Calculated properties

Rb3Sm2TbTe6 (#12) / r2SCAN+rVV10 shifted to the HSE06 gap / static refractive index n(0) 2.48 / high-frequency dielectric constant 6.15 / RI at 589 nm 2.79 / birefringence Δn at long wavelengths 0.163 / Δn(589 nm) 0.302 / energy at which direct absorption first reaches 1 per micrometre 2.76 eV
brownmillerite La2Co2O5 / r2SCAN+U shifted to the HSE06 gap / static refractive index n(0) 2.10 / high-frequency dielectric constant 4.40 / RI at 589 nm 2.16 / birefringence Δn at long wavelengths 0.019 / Δn(589 nm) 0.021 / Abbe number 25
Cs3Na3PbBr8 (#166) / r2SCAN shifted to the HSE06 gap+SOC / static refractive index n(0) 1.77 / high-frequency dielectric constant 3.13 / RI at 589 nm 1.82 / birefringence Δn at long wavelengths 0.002 / Δn(589 nm) 0.004 / Abbe number 20
Sr6ScAl(BO3)6 (#148) / r2SCAN shifted to the HSE06 gap / static refractive index n(0) 1.71 / high-frequency dielectric constant 2.92 / RI at 589 nm 1.72 / birefringence Δn at long wavelengths 0.010 / Δn(589 nm) 0.010 / Abbe number 69
Rb5KI6 (#12) / r2SCAN+rVV10 shifted to the HSE06 gap / static refractive index n(0) 1.70 / high-frequency dielectric constant 2.90 / RI at 589 nm 1.74 / birefringence Δn at long wavelengths 0.000 / Δn(589 nm) 0.000 / Abbe number 27
C6H8CuN10O2 (#14) / r2SCAN+rVV10 shifted to the HSE06 gap / static refractive index n(0) 1.71 / high-frequency dielectric constant 2.93 / RI at 589 nm 1.73 / birefringence Δn at long wavelengths 0.136 / Δn(589 nm) 0.139 / Abbe number 44
CaMg2Bi2 (#164) / r2SCAN shifted to the HSE06 gap+SOC / static refractive index n(0) 3.47 / high-frequency dielectric constant 12.0 / RI at 589 nm 4.35 / birefringence Δn at long wavelengths 0.105 / Δn(589 nm) 0.148 / energy at which direct absorption first reaches 1 per micrometre 0.82 eV
BaOs2F12 (#2) / r2SCAN+rVV10 shifted to the HSE06 gap / static refractive index n(0) 1.68 / high-frequency dielectric constant 2.81 / RI at 589 nm 1.70 / birefringence Δn at long wavelengths 0.026 / Δn(589 nm) 0.027 / Abbe number 38
Nd3SbO7 (#63) / r2SCAN shifted to the HSE06 gap / static refractive index n(0) 1.97 / high-frequency dielectric constant 3.89 / RI at 589 nm 2.01 / birefringence Δn at long wavelengths 0.019 / Δn(589 nm) 0.020 / Abbe number 42
CeCuSe2 (#14) / r2SCAN shifted to the HSE06 gap / static refractive index n(0) 2.90 / high-frequency dielectric constant 8.38 / RI at 589 nm 3.10 / birefringence Δn at long wavelengths 0.139 / Δn(589 nm) 0.257 / energy at which direct absorption first reaches 1 per micrometre 1.70 eV
Gd2CF2 (#164) / r2SCAN shifted to the HSE06 gap / static refractive index n(0) 2.57 / high-frequency dielectric constant 6.60 / RI at 589 nm 3.26 / birefringence Δn at long wavelengths 0.243 / Δn(589 nm) 0.653 / energy at which direct absorption first reaches 1 per micrometre 1.90 eV
MgGe2Br6 (#12) / r2SCAN+rVV10 shifted to the HSE06 gap / static refractive index n(0) 2.24 / high-frequency dielectric constant 5.02 / RI at 589 nm 2.36 / birefringence Δn at long wavelengths 0.090 / Δn(589 nm) 0.106 / Abbe number 14